Computed values

GaInNAs (R3m, #160) / PET-MAD-S 1.6 (machine-learned potential) / bulk modulus K 76 GPa